DFT results

Compound & System & Method & Remark & Result \\
\hline
amorphous In-Ga-Zn-O (In:Ga:Zn = 3:1:1) & O atom (bonded to 3 In and 1 Ga; to 2 In and 1 Ga without the defect; 2.88 Å from the defect) at interstitial H (charge -1; as a hydroxyl; nearest metals In at 2.7 Å, In at 2.7 Å, In at 2.9 Å, In at 3.0 Å and Ga at 3.0 Å) & r²SCAN & not checked against measurements; a learned potential made the glass; metals trap two of the electrons, and in HSE06 such forms are almost never as stable as charge +1; without the cell's charged background, about 0.2 eV higher per unit of positive charge; with the core hole its sign may differ & initial-state O 1s binding energy relative to the average for oxygen in the defect-free film 0.56 eV; O 1s binding energy shift without final-state effects, relative to the same atom in the absence of the defect 0.27 eV \\
amorphous In-Zn oxide (In:Zn = 2:1) & O atom (bonded to 3 In and 1 Zn; 3.49 Å from the defect) at interstitial H (charge -1; as H on metal; nearest metals Zn at 1.7 Å, In at 1.8 Å, Zn at 3.0 Å, In at 3.2 Å and In at 3.3 Å) & r²SCAN & not checked against measurements; a learned potential made the glass; usually not the lowest form at this charge; without the cell's charged background, about 0.2 eV higher per unit of positive charge; with the core hole its sign may differ & initial-state O 1s binding energy relative to the average for oxygen in the defect-free film 0.11 eV; O 1s binding energy shift without final-state effects, relative to the same atom in the absence of the defect 0.15 eV \\
TiCl4 adsorbed on GaN(0001), with three F for every four top Ga atoms & coverage 0.95 per nm², intact & HSE06-D3//r2SCAN+rVV10 & not checked against measurements; partly dissociated, with a bond stretched by over 18%; the slab has an unscreened polarization field; a bond of the surface opens & E_ads (negative for stable adsorption) -2.69 eV \\
gas-phase dissociative electron attachment e⁻ + AlCl2(dmae) → AlCl(dmae) + Cl⁻ & dmae: 2-dimethylaminoethoxo & r2SCAN-D4//ωB97X-D3(BJ) & not checked against measurements & Eth (thermochemical, 0 K) 1.74 eV \\